rev-vdW-DF2 predicts that the reaction CCHCHCHCC* → CCHCCHCC* + H* on Ru(10-15) (remark: not checked against measurements) has an energy of reaction with all species adsorbed separately of 0.53 eV.